{"compound": "rhombohedral K2VTe3O12(10-11) slab", "space_group": "R-3m", "method": "r2SCAN", "surface energy [J/m2]": 0.71}
{"compound": "tetragonal Ga2SiTe", "space_group": "I-42d", "method": "r²SCAN+rVV10", "lattice thermal conductivity along a at 300 K by the Boltzmann equation in r2SCAN [W/(m K)]": 12.77, "lattice thermal conductivity along b at 300 K by the Boltzmann equation in r2SCAN [W/(m K)]": 12.77, "lattice thermal conductivity along c at 300 K by the Boltzmann equation in r2SCAN [W/(m K)]": 11.11, "free path beyond which half of the heat is carried at 300 K by the Boltzmann equation in r2SCAN [nm]": 164.7, "mean lattice thermal conductivity with one isotope of each element at 300 K by the Boltzmann equation in r2SCAN [W/(m K)]": 12.61, "share of the heat-carrying phonons' scattering that is by four-phonon collisions at 300 K by the Boltzmann equation in r2SCAN [%]": 10.2}
{"compound": "alpha-MoSi2", "space_group": "I4/mmm", "method": "r2SCAN", "root-mean-square Fermi velocity [10⁵ m/s]": 6.36, "plasma frequency along a [eV]": 2.15, "plasma frequency along b [eV]": 2.15, "plasma frequency along c [eV]": 2.64}
{"compound": "NiRhB", "space_group": "C2/m", "method": "r2SCAN", "shear modulus [GPa]": 71, "Young's modulus [GPa]": 195}
{"compound": "trigonal InSnSb", "space_group": "P3m1", "method": "r²SCAN+rVV10, with independent particles", "film's extinction coefficient k at 193 nm": 1.98, "film's refractive index n at 193 nm": 0.72, "thickness for an optical density of 3 at 193 nm [nm]": 58}
{"compound": "tetragonal CuGaBr4", "space_group": "P-42c", "method": "r2SCAN", "electronic permittivity by r2SCAN": 3.89}
{"compound": "orthorhombic SrNb2O4", "space_group": "Pbcm", "system": "temperature: 300, mass of: Sr, mass: 300.0", "method": "Boltzmann equation in r²SCAN, with Sr's mass set to 300", "share of the lattice thermal conductivity that is tunnelling between modes at 300 K by the Boltzmann equation in r2SCAN, with one element's mass changed [%]": 1.41, "share of the heat-carrying phonons' scattering that is by four-phonon collisions at 300 K by the Boltzmann equation in r2SCAN, with one element's mass changed [%]": 2.4, "free path beyond which half of the heat is carried at 300 K by the Boltzmann equation in r2SCAN, with one element's mass changed [nm]": 33.4, "lattice thermal conductivity along a at 300 K by the Boltzmann equation in r2SCAN, with one element's mass changed [W/(m K)]": 31.07, "lattice thermal conductivity along b at 300 K by the Boltzmann equation in r2SCAN, with one element's mass changed [W/(m K)]": 7.20, "lattice thermal conductivity along c at 300 K by the Boltzmann equation in r2SCAN, with one element's mass changed [W/(m K)]": 29.23}
{"compound": "tetragonal ZnIn2SnP4", "space_group": "I-42m", "method": "r2SCAN", "electronic permittivity by r2SCAN": 10.15}
{"compound": "rhombohedral Y4Mg3Sn", "space_group": "R-3m", "method": "r2SCAN", "volume [Å³/atom]": 26.9}
{"compound": "Rb2Ca2Be3F12", "space_group": "P213", "method": "DD-RSH-CAM with spin-orbit coupling", "calculated excess of the least direct gap over the band gap by DD-RSH-CAM [eV]": 0.00}
{"compound": "orthorhombic Nb3C2", "space_group": "Fddd", "method": "r2SCAN", "ratio of the second-greatest to the greatest of the three principal plasma energies": 0.84, "share of sunlight that a flat surface absorbs [%]": 45, "transmittance of daylight through a film 200 nm thick [%]": 0.00, "plasmonic quality −ε1/ε2 at 555 nm": 0.00, "reflectance at 555 nm [%]": 52, "contrast of the reflectance between polarisations at 555 nm [points]": 5}
{"compound": "MgZn3S4", "space_group": "P3m1", "method": "Boltzmann equation in the hybrid HSE06", "share of the lattice thermal conductivity that is tunnelling between modes at 300 K by the Boltzmann equation in HSE06 [%]": 0.67, "ratio of the best direction's lattice thermal conductivity to the worst's at 300 K by the Boltzmann equation in HSE06": 1.46, "lattice thermal conductivity in its worst direction at 300 K by the Boltzmann equation in HSE06 [W/(m K)]": 14.27, "mean width of the phonons, as a share of their frequency, at 300 K by the Boltzmann equation in HSE06 [%]": 1.53, "mean lattice thermal conductivity in HSE06 at 300 K [W/(m K)]": 18.6}
{"compound": "Cd2Ta2O7", "space_group": "Fd-3m", "method": "HSE06", "lattice thermal conductivity in its best direction at 300 K by the Boltzmann equation in HSE06 [W/(m K)]": 1.96}
{"compound": "monoclinic InP3O9", "space_group": "Cc", "measured": "InP3O9 (phase not stated): band gap 5.6 eV", "method": "HSE06", "calculated band gap [eV]": 6.64}
{"compound": "tetragonal MgZnSn2Sb4(110) slab", "space_group": "I-4", "method": "r²SCAN+rVV10", "surface energy [J/m2]": 0.80}
{"compound": "Mg2Pt3O8", "space_group": "P63mc", "system": "temperature: 300", "method": "Boltzmann equation in r²SCAN", "mean lattice thermal conductivity in r2SCAN at 300 K [W/(m K)]": 17.99, "lattice thermal conductivity in its worst direction at 300 K by the Boltzmann equation in r2SCAN [W/(m K)]": 7.77, "ratio of the best direction's lattice thermal conductivity to the worst's at 300 K by the Boltzmann equation in r2SCAN": 2.97, "mean width of the phonons, as a share of their frequency, in r2SCAN at 300 K [%]": 0.9, "share of the lattice thermal conductivity that is tunnelling between modes at 300 K by the Boltzmann equation in r2SCAN [%]": 1.82}